Simulation summary

At the PET-OMAD-S (machine-learned potential) level, InGaAl5Sb7 (R3m) shows a lowest q = 0 optical phonon frequency ν_opt (minus sign if imaginary) of 25.17 1/cm.

According to SevenNet-l3i5 (machine-learned potential), InSbSTe2 (Imm2) has a lowest q = 0 optical phonon frequency ν_opt (minus sign if imaginary) of -107.3 1/cm.

At the AM05 level, Ag6Si (P4/mmm) shows a lowest q = 0 optical phonon frequency ν_opt (minus sign if imaginary) of 82.82 1/cm.

According to GGA-PBEsol, Cs2CdZnF6 (Fm-3m) has a lowest q = 0 optical phonon frequency ν_opt (minus sign if imaginary) of 80.81 1/cm.